Computed values

| formula | symmetry | theory | density of states within about 0.4 eV of the Fermi energy [states/eV per atom] |
|---|---|---|---|
| Sc₂ZrGaN | P4/mmm, tetragonal | HSE | 0.415 |